Computed values

DFT-r2SCAN predicts that Ca3PdAl3Ge2 [P-62m] has a bare intraband plasma frequency ħω_p of 3.36 eV, a smallest principal Drude plasma energy ħω_p of 2.90 eV, a lowest volume plasmon energy Ep of 13.87 eV, an αs (opaque sample) of 48 %, a T_vis of a 10 nm film of 19 % and a hyperbolic window width of 0.00 eV.
DFT-r2SCAN gives ytterbium disilicide (YbSi2) [I41/amd] a bare intraband plasma frequency ħω_p of 3.23 eV, a smallest principal Drude plasma energy ħω_p of 3.08 eV, a lowest volume plasmon energy Ep of 15.88 eV, a −ε1/ε2 at 633 nm of 0.23, an αs (opaque sample) of 41 % and a T_vis of a 10 nm film of 25 %.
DFT-r2SCAN predicts that ThPd6Hg [P4/mmm] has a bare intraband plasma frequency ħω_p of 3.95 eV, a smallest principal Drude plasma energy ħω_p of 3.21 eV, a lowest volume plasmon energy Ep of 10.42 eV, an αs (opaque sample) of 47 %, a T_vis of a 10 nm film of 20 % and a hyperbolic window width of 0.00 eV.
DFT-r2SCAN gives Ta4W5 [P-3m1] a bare intraband plasma frequency ħω_p of 6.84 eV, a smallest principal Drude plasma energy ħω_p of 6.15 eV, a −ε1/ε2 at 633 nm of 0.02, an αs (opaque sample) of 37 %, a T_vis of a 10 nm film of 21 % and a hyperbolic window width of 0.00 eV.
DFT-r2SCAN gives MoPtSi [Pnma] a bare intraband plasma frequency ħω_p of 2.80 eV, a smallest principal Drude plasma energy ħω_p of 2.51 eV, a lowest volume plasmon energy Ep of 22.74 eV, an αs (opaque sample) of 46 %, a T_vis of a 10 nm film of 19 % and a hyperbolic window width of 0.00 eV.
DFT-r2SCAN gives RhIrZn4Si2 [P-6m2] a bare intraband plasma frequency ħω_p of 5.72 eV, a smallest principal Drude plasma energy ħω_p of 2.45 eV, a lowest volume plasmon energy Ep of 17.99 eV, an αs (opaque sample) of 49 %, a T_vis of a 10 nm film of 38 % and a hyperbolic window width of 0.36 eV.
DFT-r2SCAN gives SrNi4GeP2 [P4/mmm] a bare intraband plasma frequency ħω_p of 4.38 eV, a smallest principal Drude plasma energy ħω_p of 2.46 eV, a lowest volume plasmon energy Ep of 16.43 eV, a −ε1/ε2 at 633 nm of 0.49, an αs (opaque sample) of 39 % and a T_vis of a 10 nm film of 37 %.
DFT-r2SCAN gives Sr2GaGe3 [Cm] a bare intraband plasma frequency ħω_p of 3.20 eV, a smallest principal Drude plasma energy ħω_p of 2.75 eV, a lowest volume plasmon energy Ep of 13.50 eV, an onset of interband transitions of 0.33 eV, an αs (opaque sample) of 59 % and a T_vis of a 10 nm film of 30 %.
DFT-r2SCAN predicts that Nb2BAs [P63/mmc] has a bare intraband plasma frequency ħω_p of 3.14 eV, a smallest principal Drude plasma energy ħω_p of 2.66 eV, a lowest volume plasmon energy Ep of 20.99 eV, an αs (opaque sample) of 47 %, a T_vis of a 10 nm film of 30 % and a hyperbolic window width of 0.00 eV.
DFT-r2SCAN predicts that Ca4Cu3In [Pmm2] has a bare intraband plasma frequency ħω_p of 3.94 eV, a smallest principal Drude plasma energy ħω_p of 3.06 eV, a lowest volume plasmon energy Ep of 10.45 eV, a −ε1/ε2 at 633 nm of 1.2, an αs (opaque sample) of 30 % and a T_vis of a 10 nm film of 46 %.
DFT-r2SCAN gives HfTa2Pd9 [I4/mmm] a bare intraband plasma frequency ħω_p of 4.22 eV, a smallest principal Drude plasma energy ħω_p of 3.18 eV, a lowest volume plasmon energy Ep of 9.93 eV, an αs (opaque sample) of 48 %, a T_vis of a 10 nm film of 17 % and a hyperbolic window width of 0.00 eV.
DFT-r2SCAN predicts that LiPdGa [P-3m1] has a bare intraband plasma frequency ħω_p of 7.11 eV, a smallest principal Drude plasma energy ħω_p of 6.83 eV, a lowest volume plasmon energy Ep of 13.73 eV, a −ε1/ε2 at 633 nm of 1.3, an αs (opaque sample) of 29 % and a T_vis of a 10 nm film of 44 %.